an In vacancy with added 2 H near the interface of amorphous HfO2 on amorphous In2O3, 3.0 Å into the amorphous In2O3 from interface 1
functional: r²SCAN
remark: one site in one model; a metastable level in HSE06; the glass itself may hold the carrier; includes a wider rearrangement of the stack; a broken-symmetry spin state; the same calculation in HSE06 missed its lab check
transition level above valence band of amorphous In2O3 (+5/+4): 0.28 eV